Simulation summary

According to ωB97X-D3(BJ), gaseous AsMe2(OiPr)⁻ (doublet, anion of: isopropoxydimethylarsine) (remark: the ion is at best metastable) has a As-C distance (center to ligand) of 1.966 Å, a As-O distance of 2.399 Å, a C-As-C angle of 96 degrees, a smallest C-As-O angle of 81 degrees and a largest C-As-O angle of 87 degrees.